* orthorhombic CdCu2GeS4 (Aem2, no. 39): HSE06 theoretical electronic band gap 1.5 eV [experimental value: CdCu2GeS4 (orthorhombic, Pmn21): band gap 2.05 eV]